Ti2Ge3O10 (Pmn21, no. 31); r²SCAN; cell volume per atom 9.7 Å³ per atom